First-principles data

| Formula | Symmetry | Case | Functional | Closest separation of the P atom pair [Å] |
|---|---|---|---|---|
| Sb12P2Se14Te7 | P1 | middle pair | r2SCAN+D3(BJ) | 5.103 |
| Ti3Sn12S15P2Se13 | Cm | close pair | r2SCAN+D3(BJ) | 3.793 |